sodium orthothiostannate [P4̄2₁c]; GGA-PBEsol; calculated band gap 2.05 eV; vs lab value: Na4SnS4 (tetragonal, second modification): band gap 3.25 eV